Calculated properties

- interstitial Cl in a non-crystalline In-Ga-Zn mixed oxide (In:Ga:Zn = 1:3:6 by moles of metal): DD-PBE0 (remark: a learned potential made the glass; not checked against measurements; a lower hop is often missed; one hop doesn't show how mobile it is) σ over sites of the minimum single-hop migration barrier, Cl at q = -1 0.28 eV
- Ga-Zn-O in the amorphous phase (Ga:Zn at. ratio 1:1), Ga atom (bonded to 4 O; 2.74 Å from the defect) at interstitial H (charge -1; as H on metal; nearest metals Zn at 1.7 Å, Ga at 1.8 Å, Zn at 2.6 Å, Ga at 2.7 Å and Zn at 2.7 Å): LAK on r²SCAN geometries (remark: such values missed their lab check; a learned potential made the glass; usually not the lowest form at this charge) quadrupole interaction constant C_Q of the ⁷¹Ga nucleus -15.7 MHz
- isolated slab with 8 metal-atom layers built from bulk non-polar Pbcn HfO₂ in the (101) orientation, indexed with a = 4.9 Å, b = 5.7 Å, c = 5.2 Å, coverage of 2 H₂O per 41 Å² on each surface: r²SCAN+rVV10 (remark: not checked against measurements) interlayer separation Δz between cation planes 1 and 2 (plane 1 at the surface, two-face average) 1.665 angstrom, interlayer separation Δz between cation planes 2 and 3 (plane 1 at the surface, two-face average) 1.860 angstrom, interlayer separation Δz between cation planes 3 and 4 (plane 1 at the surface, two-face average) 1.753 angstrom, interlayer separation Δz between cation planes 4 and 5 (plane 1 at the surface, two-face average) 1.792 angstrom
- NV in P6̄m2, Mn diffusion by exchange with a vacancy, occupying the V lattice site, associated with a missing V atom: RPBE on r²SCAN geometries (remark: not checked against measurements; activation energies built on it missed their lab check) E_m in the (001) plane 2.28 eV, upper bound on the barrier to 3D long-range migration, E_m 2.53 eV, E_saddle,max (solute hops) − E_min (solute–vacancy pair) 1.87 eV